We ran HSE06 on r²SCAN geometries on an O atom (neighbours Ga at 1.80 Å (which has 4 O), Zn at 1.87 Å (4 O), In at 2.20 Å (6 O); 3.53 Å from the defect) at an O vacancy (charge 0; the missing O was bonded to 1 Ga and 2 Zn; nearest metals Zn at 1.8 Å, Zn at 2.4 Å, Ga at 3.5 Å, Zn at 3.6 Å and Zn at 3.6 Å) in amorphous InGaZnO4 (remark: such values missed their lab check; a learned potential made the glass; it may ionize in a larger cell; includes a lasting rearrangement of the glass) and found that its NQCC C_Q for ¹⁷O is 4.40 MHz and its electric field gradient asymmetry parameter is 0.81.